{"compound": "reaction Ir(hfac)(CO)2(g) + 5/2 O2(g) → Ir(s) + 5/2 CF2O(g) + 2 CO2(g) + 5/2 CO(g) + HF(g)", "system": "hfac: hexafluoroacetylacetonate", "method": "rev-vdW-DF2", "remark": "this method missed its lab check, putting depositions too far uphill", "electronic reaction energy [eV]": -8.55, "reaction free energy with each gas at 1 bar (200 °C) [eV]": -12.12, "reaction free energy with each gas at 1 bar (300 °C) [eV]": -12.81, "reaction free energy with each gas at 1 bar (400 °C) [eV]": -13.50}
{"compound": "reaction Cu(hfac)(vtms)(g) + 7/2 N2O(g) → Cu(s) + vtms(g) + 5/4 CF4(g) + 7/4 CO2(g) + 2 CO(g) + 7/2 N2(g) + HF(g)", "system": "hfac: hexafluoroacetylacetonate, vtms: vinyltrimethylsilane, SiC5H12", "method": "rev-vdW-DF2", "remark": "this method missed its lab check, putting depositions too far uphill", "electronic reaction energy [eV]": -7.12, "reaction free energy with each gas at 1 bar (200 °C) [eV]": -12.00, "reaction free energy with each gas at 1 bar (300 °C) [eV]": -12.92, "reaction free energy with each gas at 1 bar (400 °C) [eV]": -13.84}
{"compound": "reaction Ru(dmbd)(CO)3(g) + AlH(CH3)2(g) → RuAl(s) + 25/14 CHCCCH(g) + 3 CO(g) + 5 H2(g) + 6/7 CH4(g)", "system": "dmbd: 2,3-dimethylbutadiene", "method": "optB88-vdW//rev-vdW-DF2", "remark": "this method missed its lab check, putting depositions too far uphill", "electronic reaction energy [eV]": 9.68, "reaction free energy with each gas at 1 bar (200 °C) [eV]": 3.05, "reaction free energy with each gas at 1 bar (300 °C) [eV]": 1.91, "reaction free energy with each gas at 1 bar (400 °C) [eV]": 0.77}
{"compound": "the reaction ZrCp2Cl2(g) + Si3H8(g) → ZrSi2(s) + 2 CpH(g) + SiCl2(g) + 3 H2(g)", "method": "rev-vdW-DF2", "remark": "this method missed its lab check, putting depositions too far uphill", "electronic reaction energy [eV]": 2.66, "reaction free energy with each gas at 1 bar (200 °C) [eV]": 0.17, "reaction free energy with each gas at 1 bar (300 °C) [eV]": -0.32, "reaction free energy with each gas at 1 bar (400 °C) [eV]": -0.80}
{"compound": "Co(CO)4(g) + 6 SiH2I2(g) → CoSi2(s) + 4 SiHI3(g) + 4 CO(g) + 4 H2(g)", "method": "r2SCAN+rVV10//rev-vdW-DF2", "remark": "this method missed its lab check, putting depositions too far uphill", "electronic reaction energy [eV]": 0.85, "reaction free energy with each gas at 1 bar (200 °C) [eV]": -2.01, "reaction free energy with each gas at 1 bar (300 °C) [eV]": -2.54, "reaction free energy with each gas at 1 bar (400 °C) [eV]": -3.08}
{"compound": "reaction 2 Ni(iPr-dad)2(g) + 3/2 SiHCl3(g) → Ni2Si(s) + 2 iPr-dad(g) + 1/2 SiCl4(g) + 2 CH3CHCH2(g) + 2 CH2CCH2(g) + 4 HCN(g) + 7/2 H2(g) + 5/2 HCl(g)", "system": "iPr-dad: 1,4-diisopropyl-1,4-diazabutadiene", "method": "r2SCAN+rVV10//rev-vdW-DF2", "remark": "this method missed its lab check, putting depositions too far uphill", "electronic reaction energy [eV]": 14.48, "reaction free energy with each gas at 1 bar (200 °C) [eV]": 2.76, "reaction free energy with each gas at 1 bar (300 °C) [eV]": 0.66, "reaction free energy with each gas at 1 bar (400 °C) [eV]": -1.43}
{"compound": "reaction Ni(Me-amd)2(g) + 11 AlH(CH3)2(g) → NiAl3(s) + 2 Al(Me-amd)(CH3)2(g) + 6 Al(CH3)3(g) + 11/2 H2(g)", "system": "Me-amd: N,N'-dimethylacetamidinate", "method": "RPBE//rev-vdW-DF2", "remark": "this method missed its lab check, putting depositions too far uphill", "electronic reaction energy [eV]": -9.75, "reaction free energy with each gas at 1 bar (200 °C) [eV]": -9.10, "reaction free energy with each gas at 1 bar (300 °C) [eV]": -9.04, "reaction free energy with each gas at 1 bar (400 °C) [eV]": -8.97}
{"compound": "reaction Sc(N(CH3)2)3(g) + SiH4(g) → ScSi(s) + 3 CH3NCH2(g) + 7/2 H2(g)", "method": "RPBE//rev-vdW-DF2", "remark": "this method missed its lab check, putting depositions too far uphill", "electronic reaction energy [eV]": 2.42, "reaction free energy with each gas at 1 bar (200 °C) [eV]": -0.88, "reaction free energy with each gas at 1 bar (300 °C) [eV]": -1.46, "reaction free energy with each gas at 1 bar (400 °C) [eV]": -2.05}
{"compound": "reaction WOF4(g) + SiH(CH3)3(g) → W(s) + SiF4(g) + CO(g) + H2(g) + 2 CH4(g)", "method": "rev-vdW-DF2", "remark": "this method missed its lab check, putting depositions too far uphill", "electronic reaction energy [eV]": -1.00, "reaction free energy with each gas at 1 bar (200 °C) [eV]": -2.87, "reaction free energy with each gas at 1 bar (300 °C) [eV]": -3.22, "reaction free energy with each gas at 1 bar (400 °C) [eV]": -3.56}
{"compound": "reaction MoF5(g) + 39/4 SiH2Cl2(g) → MoSi2(s) + 5/4 SiF4(g) + 13/2 SiHCl3(g) + 13/2 H2(g)", "method": "optB88-vdW//rev-vdW-DF2", "remark": "this method missed its lab check, putting depositions too far uphill", "electronic reaction energy [eV]": -7.22, "reaction free energy with each gas at 1 bar (200 °C) [eV]": -8.39, "reaction free energy with each gas at 1 bar (300 °C) [eV]": -8.59, "reaction free energy with each gas at 1 bar (400 °C) [eV]": -8.80}
{"compound": "reaction TiCpCl3(g) + 2 SiH3CH3(g) → TiSi2(s) + CpH(g) + 2 CH4(g) + 3 HCl(g)", "method": "optB88-vdW//rev-vdW-DF2", "remark": "this method missed its lab check, putting depositions too far uphill", "electronic reaction energy [eV]": 2.90, "reaction free energy with each gas at 1 bar (200 °C) [eV]": 1.31, "reaction free energy with each gas at 1 bar (300 °C) [eV]": 0.97, "reaction free energy with each gas at 1 bar (400 °C) [eV]": 0.64}
{"compound": "the reaction 2/11 Co(s) + Zn(C2H5)2(g) → 1/11 Co2Zn11(s) + 3/2 C(s) + 5/2 CH4(g)", "method": "RPBE//rev-vdW-DF2", "remark": "this method missed its lab check, putting depositions too far uphill", "electronic reaction energy [eV]": -1.93, "reaction free energy with each gas at 1 bar (200 °C) [eV]": -2.69, "reaction free energy with each gas at 1 bar (300 °C) [eV]": -2.83, "reaction free energy with each gas at 1 bar (400 °C) [eV]": -2.96}